Simulation summary

At the r²SCAN shifted to the HSE06 gap+SOC level, Rb2TlMg2Br7 in I4/mmm shows a RI (long-wavelength limit) of 1.84, an ion-clamped dielectric constant of 3.37, a n at 589 nm of 1.88, a long-wavelength birefringence of 0.002, a double refraction for 589 nm light of 0.003 and an Abbe value of 26.